Simulation summary

formula	case	theory	remark	result
Er-substituted Pbca HfO$_2$ (antipolar orthorhombic), Er/(all cations) = 12.5%, compensating O vacancy site fraction = 3.12%	stress-free, one quasi-random Hf28Er4O62 cell	r²SCAN+rVV10	-	mean q$_B$(Er) 2.21 e; mean q$_B$(Hf) 2.72 e; mean q$_B$(O) -1.37 e
tetragonal (P42/nmc) phase of Hf$_{0.5}$Zr$_{0.5}$O$_2$ doped with Er on 6.25% of cation sites, with 1.56% of the O sites vacant for charge compensation	clamped to the polar phase's (111) plane at -2% biaxial strain, in its own lowest orientation, one quasi-random Hf15Zr15Er2O63 cell	r²SCAN+rVV10	the tetragonal cell is distorted, and is tetragonal only on average	mean q$_B$(Er) 2.23 e; mean q$_B$(Hf) 2.73 e; mean q$_B$(Zr) 2.69 e; mean q$_B$(O) -1.36 e
monoclinic P21/c HfO$_2$ with 6.25% cation-site Er doping and 1.56% of O sites vacant for charge compensation	clamped to the polar phase's (111) plane at +2% biaxial strain, in its own lowest orientation, one quasi-random Hf30Er2O63 cell	r²SCAN+rVV10	-	mean q$_B$(Er) 2.20 e; mean q$_B$(Hf) 2.71 e; mean q$_B$(O) -1.36 e
tetragonal (P42/nmc) phase of Hf$_{0.5}$Zr$_{0.5}$O$_2$ doped with Er on 12.5% of cation sites, with 3.12% of the O sites vacant for charge compensation	stress-free, one quasi-random Hf14Zr14Er4O62 cell	r²SCAN+rVV10	-	mean q$_B$(Er) 2.23 e; mean q$_B$(Hf) 2.73 e; mean q$_B$(Zr) 2.69 e; mean q$_B$(O) -1.37 e
monoclinic P21/c ZrO$_2$ with 6.25% cation-site Er doping and 1.56% of O sites vacant for charge compensation	clamped to the polar phase's (001) plane at -2% biaxial strain, in its own lowest orientation, one quasi-random Zr30Er2O63 cell	r²SCAN+rVV10	-	mean q$_B$(Er) 2.20 e; mean q$_B$(Zr) 2.67 e; mean q$_B$(O) -1.34 e